| compound | symmetry | system | theory | phonon resistivity ρ$_{ph}$ perpendicular to c at T = 300 K [μΩ·cm] | phonon-limited resistivity along the c axis at 300 K [μΩ·cm] | λ$_{e}$-ph | electron mean free path at 300 K [nm] |
|---|---|---|---|---|---|---|---|
| Pd$_{2}$PtHf | P4/mmm | - | DFT (r2SCAN) | 10.53 | 10.22 | 0.050 | 66.58 |
| Ba2CuAu | R3m | on the lattice of Ba2CuZn | DFT (r2SCAN) | 35.45 | 32.99 | 0.176 | 10.73 |
| InPt$_{2}$Mg | P4/mmm | - | DFT (r2SCAN) | 5.156 | 2.658 | 0.177 | 34.63 |
| Sc2AsTe | R3m | - | DFT (PBEsol) | 23.19 | 120.5 | 0.221 | 6.607 |